{"compound": "TiGeSi", "space_group": "Fdd2", "system": "uniaxially strained by +1.5% along [010], zero transverse strain", "method": "MACE-MPA-0 (machine-learned potential)", "total energy per atom referenced to zero strain [meV atom⁻¹]": 3.413, "uniaxial stress σ (positive in tension) [GPa]": 4.759}
{"compound": "ordered ZrTa₀.₅Nb₀.₅S₂Se₂", "system": "nanosheet, +1.5% equibiaxial in-plane strain", "method": "DFT-r2SCAN", "total energy per atom referenced to zero strain [meV atom⁻¹]": 4.860, "avg. in-plane σ2D (tension > 0) [N/m]": 1.401}
{"compound": "ordered Sn₀.₂₅Si₀.₇₅O₂", "space_group": "C2/m", "system": "-0.5% equibiaxial strain in (100)", "method": "rigid-ion Morse (force field)", "total energy per atom referenced to zero strain [meV atom⁻¹]": 0.749, "mean in-plane stress σ∥ (positive = tensile) [GPa]": -2.611}
{"compound": "CuO", "space_group": "P4₂/mmc", "system": "+1.5% equibiaxial strain in (001)", "method": "PET-OMat-S (machine-learned potential)", "total energy per atom referenced to zero strain [meV atom⁻¹]": 2.870, "mean in-plane stress σ∥ (positive = tensile) [GPa]": 2.733}